formula	system	functional	remark	potential energy gained by the system at time 10.5 fs [eV]	potential energy gained by the system at time 12.5 fs [eV]	potential energy gained by the system at time 14.7 fs [eV]	potential energy gained by the system at time 57.7 fs [eV]
bare Si(100), with buckled dimers (p(2×2))	one impact of a neutral 5 eV H atom, incident along the normal, aimed at a point 0.1 Å from the highest Si atom, on a line that passes 0.10 Å from Si at the top and 1.82 Å from Si 1.4 Å below the top, slab at 0 K, depths below the host's highest atom, negative above it	r2SCAN molecular dynamics	one trajectory, not a mean	-1.80	-0.36	-0.01	0.28